{"formula": "trigonal Ni₉CdInSnN₃", "sg": "P3m1, trigonal", "xc": "r²SCAN", "E_form [eV atom⁻¹]": -0.1}
{"formula": "trigonal Ba₃HfTi₂O₉", "sg": "P3̄m1, trigonal", "xc": "r²SCAN", "E_form [eV atom⁻¹]": -3.5}
{"formula": "rhombohedral La₂Y₂NiBi₃S", "sg": "R3m, rhombohedral", "xc": "r2SCAN+rVV10", "E_form [eV atom⁻¹]": -1.3}
{"formula": "AgCu3O4", "sg": "P-6m2", "xc": "r²SCAN", "E_form [eV atom⁻¹]": -0.6}
{"formula": "orthorhombic CuCl₂ (cupric chloride)", "sg": "Cmc2₁, orthorhombic", "experiment": "CuCl2 (C2/m): formation enthalpy = -220.1 kJ/mol, or -0.7604 eV/atom (298 K)", "xc": "HSE06+D3", "E_form [eV atom⁻¹]": -0.7}
{"formula": "orthorhombic TiVO₄", "sg": "Pca2₁, orthorhombic", "xc": "r²SCAN", "E_form [eV atom⁻¹]": -2.9}
{"formula": "triclinic Cs₂₄Sn₇Sb₂Te₂₃", "sg": "P1, triclinic", "xc": "HSEsol", "E_form [eV atom⁻¹]": -0.9}
{"formula": "trigonal Zr₂TaWC₃N", "sg": "P3m1, trigonal", "xc": "r²SCAN", "E_form [eV atom⁻¹]": -0.9}
{"formula": "tetragonal Ru₂TaGe", "sg": "I4/mmm, tetragonal", "xc": "r²SCAN", "E_form [eV atom⁻¹]": -0.4}
{"formula": "rhombohedral LaNi₄", "sg": "R3̄m, rhombohedral", "xc": "PBEsol", "E_form [eV atom⁻¹]": -0.3}
{"formula": "monoclinic KCu₃WS₄", "sg": "P2₁, monoclinic", "xc": "r²SCAN", "E_form [eV atom⁻¹]": -0.7}
{"formula": "Hf2ZrN2", "sg": "R-3m", "xc": "r²SCAN", "E_form [eV atom⁻¹]": -1.6}
{"formula": "trigonal In₁₁IrSi₁₂Se₃₆", "sg": "P321, trigonal", "xc": "HSE06+D3", "E_form [eV atom⁻¹]": -0.6}
{"formula": "tetragonal Ag₂AlBSe₄", "sg": "I4̄, tetragonal", "xc": "HSE06", "E_form [eV atom⁻¹]": -0.5}
{"formula": "trigonal K₆Nb₅V₅O₂₈", "sg": "P31m, trigonal", "xc": "r²SCAN", "E_form [eV atom⁻¹]": -2.6}
{"formula": "orthorhombic CaNi₈Zn₁₁Ge₄", "sg": "Imm2, orthorhombic", "xc": "r2SCAN+rVV10", "E_form [eV atom⁻¹]": -0.2}
{"formula": "LaAl3O6", "sg": "C2/c", "xc": "HSE06", "E_form [eV atom⁻¹]": -3.2}
{"formula": "rhombohedral YZrRe₃Os", "sg": "R3m, rhombohedral", "xc": "r²SCAN", "E_form [eV atom⁻¹]": -0.3}
{"formula": "tetragonal Cu₂SnBr₅", "sg": "I4/m, tetragonal", "xc": "r²SCAN", "E_form [eV atom⁻¹]": -0.6}
{"formula": "rhombohedral Y₂Ru₃Si", "sg": "R3̄m, rhombohedral", "xc": "PBEsol", "E_form [eV atom⁻¹]": -0.5}
{"formula": "orthorhombic Ca₃Zr₂O₇", "sg": "Cmc2₁, orthorhombic", "xc": "r²SCAN", "E_form [eV atom⁻¹]": -3.5}
{"formula": "rhombohedral CsBaBi₂Nb₃O₁₂", "sg": "R32, rhombohedral", "xc": "PBEsol", "E_form [eV atom⁻¹]": -2.3}
{"formula": "orthorhombic Tm₂ZrNi₂", "sg": "Pnnm, orthorhombic", "xc": "r²SCAN", "E_form [eV atom⁻¹]": -0.4}
{"formula": "monoclinic La₂Hf₃N₆", "sg": "C2/m, monoclinic", "xc": "r²SCAN", "E_form [eV atom⁻¹]": -1.7}
{"formula": "orthorhombic bismuth tantalate", "xc": "HSE06", "E_form [eV atom⁻¹]": -2.3}
{"formula": "monoclinic Mg₃₂PtV₇O₄₀", "sg": "P2/m, monoclinic", "xc": "r2SCAN+U", "E_form [eV atom⁻¹]": -2.8}
{"formula": "Cr4ZrN5", "sg": "I4/m", "xc": "PBEsol", "E_form [eV atom⁻¹]": -0.8}
{"formula": "orthorhombic ordered In₂Se₀.₅S₂.₅", "sg": "Pmmn, orthorhombic", "xc": "r2SCAN+rVV10", "E_form [eV atom⁻¹]": -0.7}
{"formula": "Ta2PdC", "sg": "P-3m1", "xc": "r²SCAN", "E_form [eV atom⁻¹]": -0.5}
{"formula": "monoclinic MoGa₃₁Sn₈Sb₁₆Te₇I", "sg": "Cm, monoclinic", "xc": "r2SCAN+rVV10", "E_form [eV atom⁻¹]": -0.1}
{"formula": "tetragonal Li₂ZnGeTe₄", "sg": "I4̄2m, tetragonal", "xc": "r2SCAN+rVV10", "E_form [eV atom⁻¹]": -0.6}
{"formula": "wurtzite-kesterite copper zinc silicon selenide", "xc": "r²SCAN", "E_form [eV atom⁻¹]": -0.5}